Computed values

MgPd3 (Fm-3m) was studied in DFT (r2SCAN), where its volume per atom equals 15 A^3/atom.